Calculated properties

transition-state theory on r²SCAN+rVV10 predicts that the reaction [C6H4N3]* + HfCl4 → Cl* + [C6H4N3]HfCl3 at a full inhibitor layer of benzotriazole (bound by benzotriazole + OH* → C6H4N3* + H2O; 2.1 per nm²) on amorphous SiO$_2$ with 4.1 OH per 100 Å² of surface (1.45 nm² cell, gas at 10 Pa) (remark: not checked against measurements; an unconfirmed saddle; one patch of a glass that a learned potential made; the slab has a lower form; with estimated vibrations) has a base-10 logarithm of the per-site net rate in s⁻¹ at 150 °C, assuming no competing reactions of -6.1, a base-10 logarithm of the per-site net rate in s⁻¹ at 250 °C, assuming no competing reactions of -4.5 and a base-10 logarithm of the per-site net rate in s⁻¹ at 350 °C, assuming no competing reactions of -3.8.